bare Rh(111), surface Rh atom (bonded to 9 Rh, and to C of the adsorbate; 0.1 Å above the adsorbate-free surface's top heavy atom; one of 2 alike) beside intact adsorbed CpH, coverage 1.01 per nm²
functional: PBEsol ΔSCF on r²SCAN+rVV10 geometries
remark: its lab check passed, but had no case like this
Rh 3d5/2 binding energy (referenced to the Fermi level, calibrated to one measured line): 306.90 eV
Rh 3d5/2 binding energy shift relative to the substrate peak: -0.32 eV